## Si$_{27}$C$_{18}$O$_{45}$H$_{54}$ model of porous organosilicate glass (SiCOH) with two methyls for every three silicon atoms, one Kr atom, guest at the saddle point, in the migration bottleneck of one glass model, centred 2.56 Å from the nearest atom before gas insertion, tightest contact Kr to H 2.92 Å
r2SCAN+rVV10 results
remark: the glass is a bond-switching model
harmonic wavenumber ν̃ of the highest-frequency guest mode in a rigid glass matrix: 60 cm-1
harmonic vibrational frequency of the guest's 2nd highest mode with the glass atoms frozen: 50 cm-1

## hydrogenated amorphous silicon carbon nitride (SiCN:H) with 39 at.% H (model composition Si$_{36}$N$_{22}$C$_{28}$H$_{54}$), one Ar atom, guest stationary in the most stable position of one cell, its centre 2.74 Å from the nearest atom of the empty glass, nearest guest–host pair Ar–H at 2.75 Å
r2SCAN+rVV10 results
remark: the glass is a bond-switching model
harmonic wavenumber ν̃ of the highest-frequency guest mode in a rigid glass matrix: 70 cm-1
harmonic vibrational frequency of the guest's 2nd highest mode with the glass atoms frozen: 50 cm-1
3rd highest guest harmonic frequency in the frozen-host approximation: 40 cm-1

## TiO$_2$ (amorphous), one H2O molecule, guest stationary in the most stable position of one cell, its centre 1.9 Å from the nearest atom of the empty glass, nearest guest–host pair H–O at 1.45 Å
r2SCAN+rVV10 results
remark: a learned potential made the glass; for the intact gas, which may also react with the glass
harmonic wavenumber ν̃ of the highest-frequency guest mode in a rigid glass matrix: 3020 cm-1
harmonic vibrational frequency of the guest's 2nd highest mode with the glass atoms frozen: 2710 cm-1
3rd highest guest harmonic frequency in the frozen-host approximation: 1610 cm-1
guest harm. vib. freq. (4th highest, glass fixed): 1040 cm-1
guest harm. vib. freq. (5th highest, glass fixed): 950 cm-1
guest harm. vib. freq. (6th highest, glass fixed): 760 cm-1

## low-density amorphous SiO$_2$ network, one Ar atom, guest stationary in the most stable position of one cell, its centre 3.39 Å from the nearest atom of the empty glass, nearest guest–host pair Ar–O at 3.40 Å
r2SCAN+rVV10 results
remark: the glass is a bond-switching model
harmonic wavenumber ν̃ of the highest-frequency guest mode in a rigid glass matrix: 50 cm-1
harmonic vibrational frequency of the guest's 2nd highest mode with the glass atoms frozen: 20 cm-1

## borophosphosilicate glass with three B and two P to 14 Si (modelled as Si28B6P4O75), one Kr atom, at one cell's bottleneck, in a ring of 5 Si, 2 P and 7 O atoms, centred 0.89 Å from the nearest atom of the undisturbed glass, closest contact Kr to O 2.79 Å, at the transition state
r2SCAN+rVV10 results
remark: the glass is a bond-switching model; bonds of the glass change; counted from a lower form of the glass
harmonic wavenumber ν̃ of the highest-frequency guest mode in a rigid glass matrix: 170 cm-1
harmonic vibrational frequency of the guest's 2nd highest mode with the glass atoms frozen: 130 cm-1

## amorphous SiOCN network in which 11% of the atoms are hydrogen (simulation cell Si$_{40}$O$_{40}$N$_{18}$C$_{10}$H$_{14}$), one Ar atom, saddle-point configuration at one model cell's migration bottleneck, inside a ring containing 7 Si, 2 N and 5 O, centre 1.81 Å from the nearest atom of the guest-free glass, minimum guest–host distance 2.50 Å (Ar–O)
r2SCAN+rVV10 results
remark: the glass is a bond-switching model
harmonic wavenumber ν̃ of the highest-frequency guest mode in a rigid glass matrix: 320 cm-1
harmonic vibrational frequency of the guest's 2nd highest mode with the glass atoms frozen: 190 cm-1

## Zr$_2$Al$_2$O$_7$ (amorphous), one H2O molecule, guest stationary in the most stable position of one cell, its centre 2.06 Å from the nearest atom of the empty glass, nearest guest–host pair H–O at 1.32 Å
r2SCAN+rVV10 results
remark: a learned potential made the glass; bonds of the glass change; for the intact gas, which may also react with the glass
harmonic wavenumber ν̃ of the highest-frequency guest mode in a rigid glass matrix: 3650 cm-1
harmonic vibrational frequency of the guest's 2nd highest mode with the glass atoms frozen: 1680 cm-1
3rd highest guest harmonic frequency in the frozen-host approximation: 1440 cm-1
guest harm. vib. freq. (4th highest, glass fixed): 1230 cm-1
guest harm. vib. freq. (5th highest, glass fixed): 820 cm-1
guest harm. vib. freq. (6th highest, glass fixed): 740 cm-1

## amorphous SiO2 with one OH group to six Si (modelled as Si36O75H6), one H2O molecule, at one cell's bottleneck, centred 2.34 Å from the nearest atom of the undisturbed glass, closest contact H to O 2.34 Å, at the transition state
r2SCAN+rVV10 results
remark: the glass is a bond-switching model; a lower path may be missing
harmonic wavenumber ν̃ of the highest-frequency guest mode in a rigid glass matrix: 3880 cm-1
harmonic vibrational frequency of the guest's 2nd highest mode with the glass atoms frozen: 3770 cm-1
3rd highest guest harmonic frequency in the frozen-host approximation: 1590 cm-1
guest harm. vib. freq. (4th highest, glass fixed): 350 cm-1
guest harm. vib. freq. (5th highest, glass fixed): 300 cm-1
guest harm. vib. freq. (6th highest, glass fixed): 260 cm-1

## hydrogenated amorphous carbon with 36 atomic percent hydrogen (simulated as C$_{96}$H$_{54}$), one Ar atom, guest at the transition state, in the ring of 24 C forming one cell's bottleneck, centered 1.72 Å from the nearest atom of the guest-free glass, with a closest Ar–H contact of 2.09 Å
r2SCAN+rVV10 results
remark: the glass is a bond-switching model
harmonic wavenumber ν̃ of the highest-frequency guest mode in a rigid glass matrix: 300 cm-1
harmonic vibrational frequency of the guest's 2nd highest mode with the glass atoms frozen: 90 cm-1

## hydrogenated amorphous silicon carbide (SiC:H) with 42% H (modelled as Si40C44H60), one HCl molecule, at one cell's bottleneck, in a ring of 10 Si and 10 C atoms, centred 1.63 Å from the nearest atom of the undisturbed glass, closest contact H to H 1.46 Å, at the transition state
r2SCAN+rVV10 results
remark: the glass is a bond-switching model; for the intact gas, which may also react with the glass
harmonic wavenumber ν̃ of the highest-frequency guest mode in a rigid glass matrix: 2360 cm-1
harmonic vibrational frequency of the guest's 2nd highest mode with the glass atoms frozen: 740 cm-1
3rd highest guest harmonic frequency in the frozen-host approximation: 520 cm-1
guest harm. vib. freq. (4th highest, glass fixed): 270 cm-1
guest harm. vib. freq. (5th highest, glass fixed): 180 cm-1

## ZrO$_2$ (amorphous), one H2O molecule, guest stationary in the most stable position of one cell, its centre 1.54 Å from the nearest atom of the empty glass, nearest guest–host pair H–O at 1.49 Å
r2SCAN+rVV10 results
remark: a learned potential made the glass; bonds of the glass change; for the intact gas, which may also react with the glass
harmonic wavenumber ν̃ of the highest-frequency guest mode in a rigid glass matrix: 3230 cm-1
harmonic vibrational frequency of the guest's 2nd highest mode with the glass atoms frozen: 2530 cm-1
3rd highest guest harmonic frequency in the frozen-host approximation: 1630 cm-1
guest harm. vib. freq. (4th highest, glass fixed): 1120 cm-1
guest harm. vib. freq. (5th highest, glass fixed): 870 cm-1
guest harm. vib. freq. (6th highest, glass fixed): 740 cm-1

## hydrogenated amorphous silicon carbon nitride (SiCN:H) with 21 at.% H (model composition Si$_{46}$N$_{32}$C$_{26}$H$_{28}$), one H2 molecule, at rest in the lowest-energy site of one cell, centered 2.6 Å from the nearest atom of the pristine glass, shortest H–H contact 2.51 Å
r2SCAN+rVV10 results
remark: the glass is a bond-switching model; for the intact gas, which may also react with the glass
harmonic wavenumber ν̃ of the highest-frequency guest mode in a rigid glass matrix: 4290 cm-1
harmonic vibrational frequency of the guest's 2nd highest mode with the glass atoms frozen: 380 cm-1
3rd highest guest harmonic frequency in the frozen-host approximation: 300 cm-1
guest harm. vib. freq. (4th highest, glass fixed): 240 cm-1
guest harm. vib. freq. (5th highest, glass fixed): 170 cm-1
guest harm. vib. freq. (6th highest, glass fixed): 140 cm-1

## H-free amorphous silicon oxycarbide with 9 at.% C (Si$_{42}$C$_{10}$O$_{64}$ model), one H2O molecule, at the top of the barrier for crossing a ring of 9 Si and 9 O at one periodic cell's bottleneck, centred 2.36 Å from the nearest atom of the undisturbed structure, closest gas–glass contact H–O 1.71 Å
r2SCAN+rVV10 results
remark: the glass is a bond-switching model; for the intact gas, which may also react with the glass
guest harm. vib. freq. (7th highest, glass fixed): 270 cm-1
guest harm. vib. freq. (8th highest, glass fixed): 180 cm-1

## Si$_4$O$_5$N$_2$ (amorphous), one H2O molecule, guest stationary in the most stable position of one cell, its centre 2.66 Å from the nearest atom of the empty glass, nearest guest–host pair H–O at 2.11 Å
r2SCAN+rVV10 results
remark: a learned potential made the glass; for the intact gas, which may also react with the glass
guest harm. vib. freq. (7th highest, glass fixed): 200 cm-1
guest harm. vib. freq. (8th highest, glass fixed): 170 cm-1
guest harm. vib. freq. (9th highest, glass fixed): 150 cm-1

## hydrogenated amorphous silicon nitride (SiN:H) with 20% H (modelled as Si44N62H26), one H2O molecule, at one cell's bottleneck, centred 0.62 Å from the nearest atom of the undisturbed glass, closest contact H to H 1.40 Å, at the transition state
r2SCAN+rVV10 results
remark: the glass is a bond-switching model; for the intact gas, which may also react with the glass
harmonic wavenumber ν̃ of the highest-frequency guest mode in a rigid glass matrix: 3510 cm-1
harmonic vibrational frequency of the guest's 2nd highest mode with the glass atoms frozen: 3400 cm-1
3rd highest guest harmonic frequency in the frozen-host approximation: 1560 cm-1
guest harm. vib. freq. (4th highest, glass fixed): 750 cm-1
guest harm. vib. freq. (5th highest, glass fixed): 700 cm-1
guest harm. vib. freq. (6th highest, glass fixed): 350 cm-1

## phosphosilicate glass (PSG) with P:Si = 1:8 (Si$_{32}$P$_4$O$_{74}$ model), one NH3 molecule, guest stationary in the most stable position of one cell, its centre 2.26 Å from the nearest atom of the empty glass, nearest guest–host pair N–Si at 2.00 Å
r2SCAN+rVV10 results
remark: the glass is a bond-switching model
harmonic wavenumber ν̃ of the highest-frequency guest mode in a rigid glass matrix: 3520 cm-1
harmonic vibrational frequency of the guest's 2nd highest mode with the glass atoms frozen: 3510 cm-1
3rd highest guest harmonic frequency in the frozen-host approximation: 3420 cm-1
guest harm. vib. freq. (4th highest, glass fixed): 1630 cm-1
guest harm. vib. freq. (5th highest, glass fixed): 1620 cm-1
guest harm. vib. freq. (6th highest, glass fixed): 1340 cm-1

## hydrogenated amorphous silicon, with 10% H (modelled as H12Si108), one NH3 molecule, at one cell's lowest site, centred 2.64 Å from the nearest atom of the undisturbed glass, closest contact H to H 1.87 Å, at rest
r2SCAN+rVV10 results
remark: a learned potential made the glass; bonds of the glass change; counted from a lower form of the glass
guest harm. vib. freq. (7th highest, glass fixed): 770 cm-1
guest harm. vib. freq. (8th highest, glass fixed): 760 cm-1
guest harm. vib. freq. (9th highest, glass fixed): 410 cm-1
guest harm. vib. freq. (10th highest, glass fixed): 170 cm-1
guest harm. vib. freq. (11th highest, glass fixed): 150 cm-1

## trigonally bonded (sp²) a-BN, one Ne atom, migration bottleneck of one amorphous cell, 6 B and 6 N in the ring, nearest atom of the unperturbed glass 1.88 Å from the centre, shortest contact Ne···B = 2.17 Å, at the saddle point
r2SCAN+rVV10 results
remark: the glass is a bond-switching model
harmonic wavenumber ν̃ of the highest-frequency guest mode in a rigid glass matrix: 530 cm-1
harmonic vibrational frequency of the guest's 2nd highest mode with the glass atoms frozen: 320 cm-1

## amorphous Si2N2O, one H2O molecule, at one cell's lowest site, centred 2.05 Å from the nearest atom of the undisturbed glass, closest contact O to Si 1.91 Å, at rest
r2SCAN+rVV10 results
remark: a learned potential made the glass; for the intact gas, which may also react with the glass
guest harm. vib. freq. (7th highest, glass fixed): 370 cm-1
guest harm. vib. freq. (8th highest, glass fixed): 300 cm-1
guest harm. vib. freq. (9th highest, glass fixed): 150 cm-1

## organosilicate glass (SiCOH) with CH3/Si = 1/3 (Si$_{30}$C$_{10}$O$_{55}$H$_{30}$ model), one CH4 molecule, transition-state geometry, bottleneck of one simulation cell, centered 1.69 Å from the nearest atom of the unperturbed host, shortest guest–host contact 1.99 Å (H···H)
r2SCAN+rVV10 results
remark: the glass is a bond-switching model; a lower path may be missing
guest harm. vib. freq. (13th highest, glass fixed): 200 cm-1
guest harm. vib. freq. (14th highest, glass fixed): 150 cm-1

## amorphous organosilica (SiCOH) with a quarter of its siloxane linkages replaced by Si-CH$_2$-Si (represented by Si$_{32}$C$_{16}$O$_{48}$H$_{32}$), one Xe atom, transition state at the bottleneck of one simulation cell, in a ring of 8 Si, 1 C and 7 O atoms, centered 1.81 Å from the nearest atom of the unperturbed glass, shortest contact Xe–H 2.71 Å
r2SCAN+rVV10 results
remark: the glass is a bond-switching model
harmonic wavenumber ν̃ of the highest-frequency guest mode in a rigid glass matrix: 120 cm-1
harmonic vibrational frequency of the guest's 2nd highest mode with the glass atoms frozen: 80 cm-1